Simulation summary

trigonal Ag2BaS2(0001)/hexagonal CdSe(0001)A by r2SCAN+rVV10 with HSE06 band edges -> valence-band offset (film minus the substrate) -0.243 eV, conduction-band offset (film minus the substrate) 0.286 eV
P63/mmc Hf(10-10) on P2/c MgWO4(010) by r2SCAN+rVV10 (remark: this method failed a lab check: work of separation) -> separation work 2.15 J m-2
hexagonal Hf(0001) on top of cubic Si(100) by r2SCAN+rVV10 with HSE06 band edges (remark: this method failed a lab check: a barrier's change between two metals on one substrate) -> electron injection barrier 0.545 eV, hole injection barrier 0.571 eV [lab value: Hf on Si: Schottky barrier for electrons = 0.58 eV (300 K, n-type; average where reported values spread), Schottky barrier for holes = 0.56 eV (single crystal, (100) face, p-type, H-terminated surface, as-deposited, I-V temperature dependence)]
rhombohedral KSmS2(10-14)/trigonal SiO2(10-10) by r2SCAN+rVV10 with HSE06 band edges (remark: 4f levels left out) -> valence-band offset (film minus the substrate) 2.41 eV, conduction-band offset (film minus the substrate) -2.36 eV
bcc Cr(100) on top of tetragonal PbClF(001) by r2SCAN+rVV10 with HSE06 band edges (remark: this method failed a lab check: a barrier's change between two metals on one substrate) -> electron injection barrier -0.146 eV, hole injection barrier 4.43 eV
trigonal Se(10-10)/orthorhombic Gd3NbO7(111) by r2SCAN+rVV10 with HSE06 band edges (remark: 4f levels left out) -> valence-band offset (film minus the substrate) 1.93 eV, conduction-band offset (film minus the substrate) -0.755 eV
orthorhombic MgGeN2(010)/α-SeO2(100) by r2SCAN+rVV10 with HSE06 band edges -> valence-band offset (film minus the substrate) 1.97 eV, conduction-band offset (film minus the substrate) 1.12 eV
tetragonal Zr3Te(110) with a face-centered cubic Au(110) overlayer by r2SCAN+rVV10 -> separation work 4.38 J m-2, minimum atom–atom distance between film and substrate 2.73 angstrom, Φ(film) − Φ(substrate) 1.52 eV
tetragonal InGaAs2(100) [zincblende (110)] with a SnSe(100) [Pnma] overlayer by r2SCAN+rVV10 -> separation work 0.396 J m-2, minimum atom–atom distance between film and substrate 2.78 angstrom, interface dipole potential step ΔV -0.479 eV
orthorhombic SrCaSn(001) with a 3C-Ag(111) overlayer by r2SCAN+rVV10 (remark: this method failed a lab check: work of separation) -> separation work 1.38 J m-2
wurtzite-derived Zn2PN3(100) with a tetragonal MoO2(101) overlayer, fit 2 by r2SCAN+rVV10 -> minimum atom–atom distance between film and substrate 2.00 angstrom, interface dipole potential step ΔV -0.0998 eV
MAX-phase V2GaC(0001) with a face-centered cubic Pt(111) overlayer by r2SCAN+rVV10 -> separation work 6.74 J m-2, minimum atom–atom distance between film and substrate 2.62 angstrom, Φ(film) − Φ(substrate) 0.826 eV
tetragonal ZnSiAs2(110) with a cubic SrCl2(110) overlayer by r2SCAN+rVV10 -> separation work 0.327 J m-2, minimum atom–atom distance between film and substrate 2.19 angstrom, interface dipole potential step ΔV -1.50 eV
amorphous Si0.7Tb0.3O1.13N0.48 on GaN by dielectric-dependent PBE0 (remark: a learned potential made the glass; 4f levels left out) -> calculated band gap of the dielectric 6.14 eV
orthorhombic MgB4(101) with a cubic Ge(100) overlayer by r2SCAN+rVV10 -> minimum atom–atom distance between film and substrate 2.04 angstrom
tetragonal Sr3SiO5(101)/hexagonal MoTe2(0001) by r2SCAN+rVV10 with HSE06 band edges -> valence-band offset (film minus the substrate) -1.06 eV, conduction-band offset (film minus the substrate) 3.35 eV
orthorhombic PtGeSe(010)/tetragonal ZnGa2Te4(100) by r2SCAN+rVV10 with HSE06 band edges -> valence-band offset (film minus the substrate) 0.414 eV, conduction-band offset (film minus the substrate) -0.227 eV
Ag/AlSb(110) by DFT-r2SCAN -> interfacial energy per unit area (γ_int) 0.686 J m-2
Cu(111) on ZrO2(111) (baddeleyite structure) by r2SCAN+rVV10 (remark: this method failed a lab check: a work of adhesion's change between two substrates) -> ideal work of separation (W_sep) 0.990 J m-2, work of adhesion Wad (at most 2γ_metal) 0.994 J m-2, wetting angle 118 deg [lab value: Cu on ZrO2: work of adhesion = 0.65 J/m² (liquid metal)]
orthorhombic BaCO3(001) with a rhombohedral Ti8C5(0001) overlayer by r2SCAN+rVV10 (remark: this method failed a lab check: work of separation) -> separation work 0.643 J m-2
R-3 NaBiO3(0001) on P4mm BaTiO3(100) by r2SCAN+rVV10 with HSE06 band edges -> valence-band offset (film minus the substrate) -1.50 eV, conduction-band offset (film minus the substrate) -2.14 eV
Hf6C5 (#12) by DFT-r2SCAN -> calculated bandgap 0.00 eV
pyrochlore Gd2Sn2O7(110) with an orthorhombic Ru2Si(010) overlayer by r2SCAN+rVV10 -> minimum atom–atom distance between film and substrate 1.66 angstrom, interface dipole potential step ΔV 1.03 eV
Ti4N5 (#87) by DFT-r2SCAN -> incompressibility 237 GPa
Cmcm YSi(010) on R-3c Al2O3(01-12) by r2SCAN+rVV10 with HSE06 band edges (remark: this method failed a lab check: a barrier's change between two metals on one substrate) -> electron injection barrier 2.62 eV, hole injection barrier 5.58 eV
Pnnm FeP2(010) on P21/c TaON(100) by r2SCAN+rVV10 -> separation work 2.26 J m-2, minimum atom–atom distance between film and substrate 2.04 angstrom, interface dipole potential step ΔV -0.429 eV
t-HfO2(100) with a cubic TiN(100) overlayer by r2SCAN+rVV10 -> minimum atom–atom distance between film and substrate 2.00 angstrom, interface dipole potential step ΔV 0.101 eV
cubic Laves phase YRh2(110) on top of γ-Sr2GeSe4(100) by r2SCAN+rVV10 with HSE06 band edges (remark: this method failed a lab check: a barrier's change between two metals on one substrate) -> electron injection barrier 1.20 eV, hole injection barrier 1.43 eV
monoclinic Al2O3(100)/cubic Ba2MgWO6(100) by r2SCAN+rVV10 with HSE06 band edges -> valence-band offset (film minus the substrate) 0.401 eV, conduction-band offset (film minus the substrate) 2.75 eV
cubic CdTe(110) with a cubic HfN(100) overlayer by r2SCAN+rVV10 (remark: this method failed a lab check: work of separation) -> separation work 1.12 J m-2
orthorhombic MgGeN2(010) with a tetragonal TiSb2(101) overlayer by r2SCAN+rVV10 (remark: this method failed a lab check: work of separation) -> separation work 1.50 J m-2
InGaP (In fraction 0.8125)/InAlAs (In fraction 0.6875) heterostructure on In0.625Al0.375As(001) by HSE06 with spin–orbit coupling -> conduction-band offset (second layer minus the first layer) -0.0950 eV, valence-band offset (first layer minus the second layer) -0.191 eV, calculated band gap Eg of the first layer 1.28 eV, calculated band gap Eg of the second layer 0.990 eV